First-principles data

Formula, Space group, Method, Au d-band centre (occupied states only) [eV]
PdPtAu, Cmcm, DFT (r2SCAN), -4.03
La2Pd7Au3, R3m, r2SCAN+rVV10, -3.88
Pd5Au2Tl, P4/mmm, DFT (r2SCAN), -3.92
C1b AuMnSb, -, DFT (r2SCAN), -6.22
half-Heusler SnAuLu, -, DFT (r2SCAN), -5.86